{"formula": "amorphous indium gallium oxide with an atomic In:Ga ratio of 1:5", "case": "Ga atom (bonded to 5 O at 1.91 to 2.00 Å), pristine, quenched model 6", "xc": "r2SCAN with semicore states", "remark": "such values missed their lab check; a learned potential made the glass", "quadrupole coupling C_Q of ⁷¹Ga [MHz]": 15.4}
{"formula": "amorphous form of Ga₂O₃", "case": "Ga atom (with a share of the trapped electrons; neighbours O at 1.87, 1.96 and 1.98 Å; nearest metal Ga at 2.68 Å; 1.61 Å from the defect) at an O vacancy (charge 0; the missing O was bonded to 3 Ga; nearest metals Ga at 1.6 Å, Ga at 1.8 Å, Ga at 2.1 Å, Ga at 3.1 Å and Ga at 3.3 Å)", "xc": "LAK on r2SCAN geometries", "remark": "such values missed their lab check; a learned potential made the glass", "quadrupole coupling C_Q of ⁷¹Ga [MHz]": -21.7, "field-gradient asymmetry η": 0.56}
{"formula": "amorphous multicomponent oxide with In, Ga and Zn cations in a mole ratio of 1:4:1", "case": "Ga atom (bonded to 4 O; 2.64 Å from the defect) at an O vacancy (charge +2; the missing O was bonded to 2 Ga and 1 Zn; nearest metals Ga at 2.3 Å, Zn at 2.4 Å, Ga at 2.6 Å, Ga at 3.5 Å and Ga at 3.6 Å)", "xc": "DFT (r2SCAN)", "remark": "such values missed their lab check; a learned potential made the glass", "quadrupole coupling C_Q of ⁷¹Ga [MHz]": 23.6, "field-gradient asymmetry η": 0.77}
{"formula": "amorphous gallium zinc oxide with an atomic Ga:Zn ratio of 2:1", "case": "Ga atom (bonded to 4 O; 3.22 Å from the defect) at an O vacancy (charge 0; the missing O was bonded to 2 Ga and 1 Zn; nearest metals Ga at 1.7 Å, Zn at 1.7 Å, Ga at 2.4 Å, Ga at 3.2 Å and Ga at 3.5 Å)", "xc": "HSE06 on r2SCAN geometries", "remark": "such values missed their lab check; a learned potential made the glass", "quadrupole coupling C_Q of ⁷¹Ga [MHz]": 16.4}
{"formula": "amorphous In-Ga oxide (In:Ga = 1:2)", "case": "Ga atom (neighbours O at 1.82, 1.86 and 1.86 Å; H at 1.61 Å; nearest metal Ga at 3.02 Å; 1.61 Å from the defect) at an O vacancy holding one H (charge -1; as H on metal; the missing O was bonded to 3 Ga; nearest metals Ga at 1.9 Å, Ga at 2.1 Å, Ga at 2.4 Å, Ga at 2.7 Å and Ga at 3.4 Å)", "xc": "LAK on r2SCAN geometries", "remark": "such values missed their lab check; a learned potential made the glass; it may ionize in a larger cell; metals trap two of the electrons, and in HSE06 such forms are almost never as stable as charge +1", "quadrupole coupling C_Q of ⁷¹Ga [MHz]": 12.1, "field-gradient asymmetry η": 0.78}
{"formula": "amorphous gallium zinc oxide with an atomic Ga:Zn ratio of 5:1", "case": "Ga atom (bonded to 4 O at 1.80 to 1.92 Å), pristine, quenched model 6", "xc": "LAK on r2SCAN geometries", "remark": "such values missed their lab check; a learned potential made the glass", "quadrupole coupling C_Q of ⁷¹Ga [MHz]": -28.5}
{"formula": "amorphous gallium zinc oxide with an atomic Ga:Zn ratio of 1:1", "case": "Ga atom (bonded to 4 O; 3.51 Å from the defect) at an O vacancy (charge +2; the missing O was bonded to 2 Ga and 1 Zn; nearest metals Ga at 2.0 Å, Ga at 2.4 Å, Zn at 2.7 Å, Ga at 3.5 Å and Ga at 3.7 Å)", "xc": "LAK on r2SCAN geometries", "remark": "such values missed their lab check; a learned potential made the glass; the sign means little, as η is near 1", "quadrupole coupling C_Q of ⁷¹Ga [MHz]": -10.2}
{"formula": "amorphous multicomponent oxide with In, Ga and Zn cations in a mole ratio of 1:3:6", "case": "Ga atom (bonded to 4 O; 3.80 Å from the defect) at interstitial H (charge -1; as H on metal; nearest metals Zn at 1.6 Å, Zn at 1.8 Å, Zn at 2.6 Å, Ga at 2.9 Å and Ga at 3.4 Å)", "xc": "DFT (r2SCAN)", "remark": "such values missed their lab check; a learned potential made the glass; usually not the lowest form at this charge; includes a lasting rearrangement of the glass", "quadrupole coupling C_Q of ⁷¹Ga [MHz]": 13.9, "field-gradient asymmetry η": 0.59}